Simulation summary

crystal, symmetry, functional, band gap E_g neglecting spin-orbit coupling (r2SCAN) [eV]
C12H11ClN2O8, C2/c, r²SCAN, 3.49